DFT results

Formula  Case  Method  Remark  NQCC C_Q for ¹⁷O [MHz]  Asymmetry parameter of the nuclear quadrupole interaction
InGaZnO4 (amorphous)  O atom (bonded to 3 In and 1 Ga; 2.75 Å from the defect) at an O vacancy (charge +2; the missing O was bonded to 2 In and 1 Ga; nearest metals In at 2.3 Å, In at 2.5 Å, Ga at 3.0 Å, In at 3.2 Å and Ga at 3.4 Å)  DFT-r2SCAN  such values missed their lab check; a learned potential made the glass  -2.31  0.72
amorphous In-Ga oxide (In:Ga = 2:1)  O atom (bonded to 2 In and 1 Ga; 3.58 Å from the defect) at an O vacancy holding one H (charge +1; as H on metal; the missing O was bonded to 1 In and 2 Ga; nearest metals Ga at 2.1 Å, Ga at 2.5 Å, In at 3.1 Å, Ga at 3.2 Å and Ga at 3.6 Å)  DFT-r2SCAN  such values missed their lab check; a learned potential made the glass  4.11  0.29